First-principles data

Calculations on Ni$_{\mathrm{Hf}}$ in 1T-HfS$_2$ with r2SCAN+rVV10 yield a nickel Bader net charge at a total defect charge of 0 of 0.82 e, a nickel Bader net charge at a total defect charge of -1 of 0.85 e and a nickel Bader net charge at a total defect charge of -2 of 0.89 e.